| compound | space group | system | theory | remark | result |
|---|---|---|---|---|---|
| SnTe3 | P4/mmm | (110) surface, 18.9 Å film | GGA-PBEsol | - | mean density of states in a window of roughly ±0.2 eV centred on E_F 0.440 states/eV per atom |
| PtNi3Al6 | P3m1 | - | EAM (force field) | - | Voigt–Reuss–Hill shear modulus 11.37 GPa; Young's modulus E in the Hill approximation 32.59 GPa; second-order elastic constant C11 103.3 GPa; second-order elastic constant C12 95.28 GPa; second-order elastic constant C13 54.37 GPa; second-order elastic constant C33 122.1 GPa |
| Mn3Fe4 | #42 | Co substitutional on Mn (next to 2 Fe and 6 Mn), 8.33% Co | GGA-PBEsol | doubtful | lattice constant a 2.764 Å; cell parameter along the b axis 3.929 Å; c lattice constant 27.79 Å; average of the 8 shortest interatomic distances from the doping site 2.410 Å; relative change in volume per atom 0.722 % |
| Hf2ZnAl3 | #166 | - | DFT-LDA | - | atomic volume 16.2 Å³/atom |
| V2Ga | - | (110)-oriented film, about 11 Å thick, with Ge for the outermost Ga | GGA-PBEsol | - | mean density of states in a window of roughly ±0.2 eV centred on E_F 1.093 states/eV per atom; spin polarization near the Fermi level -16.29 %; maximum spin magnetic moment on a single atom 0.600 μ_B |
| Gd3BiO7 | #63 | - | r2SCAN meta-GGA | - | maximum spin magnetic moment on a single atom 6.749 μ_B |
| ZrNi2Si2 | I4/mmm | - | r2SCAN+rVV10+SOC | - | mean density of states in a window of roughly ±0.4 eV centred on E_F 0.581 states/eV per atom |
| HfCo6Si6 (10-11) | #191 | 7.3 Å film | r2SCAN meta-GGA | - | mean nearest-neighbour distance 2.320 Å; extent of the slab's atomic coordinates along the surface normal 6.099 Å; shortest interatomic distance 2.242 Å |